First-principles data

optB88-vdW//rev-vdW-DF2 gives NH$_2$-covered Si-terminated tetragonal MoSi$_2$(112) (periodic surface cell of 1.24 square nanometres) (remark: not checked against measurements) an E$_{form}$ per adsorbate (mean, 0.8 nm⁻², reference states NH$_3$(g), H$_2$(g)) of -1.05 eV.
LAK on r2SCAN geometries predicts that an O atom (bonded to 2 Ga and 2 Zn; 3.02 Å from the defect) at an O vacancy (charge 0; the missing O was bonded to 3 In and 1 Ga; nearest metals Ga at 1.6 Å, In at 1.9 Å, In at 2.4 Å, In at 2.4 Å and Ga at 3.5 Å) in amorphous In-Ga-Zn oxide (In:Ga:Zn = 2:1:2) (remark: such values missed their lab check; a learned potential made the glass) has a nuclear quadrupole coupling constant C_Q of ¹⁷O of 2.34 MHz.
optB88-vdW//r2SCAN+rVV10 gives the reaction HfCpCl3 → Hf(C5H5)Cl2* + Cl* (HfCpCl3 = trichloro(cyclopentadienyl)hafnium) at a full inhibitor layer of aniline (bound by aniline → C6H6N* + ½ H2; 2.0 per nm²) on W (110), bare (1.48 nm² periodic slab model) (remark: not checked against measurements) a reaction energy to the adsorbed products, relative to the separated reactants of -0.82 eV.
optB88-vdW//rev-vdW-DF2 gives CH$_3$CH$_2$CH$_2$CH$_2$* → CH$_3$CH$_2$CH$_2$CH* + H* on the Si-terminated NbSi$_2$(10-12) surface (remark: not checked against measurements) a reaction energy relative to isolated adsorbed species, without coadsorbate interactions of 0.09 eV.
B2GP-PLYP-D3(BJ)//ωB97X-D3(BJ) gives the gas-phase dissociation Hf(NMe2)3(OMe) → Hf(NMe2)2(OMe) + NMe2 (remark: not checked against measurements) a BDE at 0 K of 4.15 eV.
rev-vdW-DF2//r2SCAN+rVV10 gives the reaction O-H* + O-AlCl2* → (O)2AlCl* + HCl (later ligand exchange; following O-H* + AlCl3 → O-AlCl2* + HCl; the grafted Al is bonded to one O and one OH of the surface) on amorphous SiO2 with 4.1 OH per nm² (1.45 nm² cell) (remark: r2SCAN+rVV10 missed its lab check on barriers; one patch of a glass that a learned potential made; other bonds change too) an E$_a$,rev (from adsorbed products) of 0.35 eV and an E$_a$,overall incl. desorption (largest energy increase from any state to a later one) of 1.70 eV.
harmonic transition-state theory on RPBE//rev-vdW-DF2 predicts that the splitting of surface-bound AlH$_2$(N(CH$_3$)$_3$) into surface-bound AlH$_2$ and N(CH$_3$)$_3$ fragments on the Al-terminated (110) face of Al$_3$Ta has a lg(k$_{fwd}$/s⁻¹) at 200 °C of 7.5, a lg(k$_{fwd}$/s⁻¹) at 300 °C of 8.5, a lg(k$_{fwd}$/s⁻¹) at 400 °C of 9.2 and a log10 of the backward rate constant in site⁻¹ s⁻¹ at 300 °C and unit coverages of 9.3.
LAK on r2SCAN geometries predicts that an O atom (bonded to 1 In, 1 Ga and 2 Zn at 1.98 to 2.22 Å) in a-InGaZnO$_4$ (cooling rate 3 K/ps) (defect-free quenched configuration #7) (remark: such values missed their lab check; a learned potential made the glass) has a nuclear quadrupole coupling constant C_Q of ¹⁷O of 2.25 MHz.